Calculations on Ta2Cr3Ge in P63/mmc with r2SCAN meta-GGA yield a mass density of 11.76 g/cc, a decomposition energy ΔEd (compound minus competing phases) of 34 meV per atom, an E_coh of 5.20 eV per atom and a density of states at the Fermi level of 0.31 per eV per atom. Calculations on Ta5WC3 in P3m1 with r2SCAN meta-GGA yield a mass density of 15.30 g/cc, a decomposition energy ΔEd (compound minus competing phases) of 41 meV per atom, an E_coh of 8.43 eV per atom and a density of states at the Fermi level of 0.24 per eV per atom.